[r2SCAN shifted to the HSE06 gap] Cs2Mo2O5(HAsO4)2·H2O (space group P-1): onset of direct absorption at 1 per μm = 5.01 eV, theoretical onset above band gap = 0.01 eV, onset of direct absorption at 10 per μm = 5.06 eV, direct absorption at 589 nm = 0.00 per μm, efficiency of an ideal solar cell 0.5 μm thick by direct absorption = 0.0 %
[r2SCAN+rVV10 shifted to the HSE06 gap] Ca4As3 (space group Pbam): theoretical onset above band gap = 0.94 eV, onset of direct absorption at 10 per μm = 2.51 eV, direct absorption at 589 nm = 1.2 per μm, efficiency of an ideal solar cell 0.5 μm thick by direct absorption = 15.3 %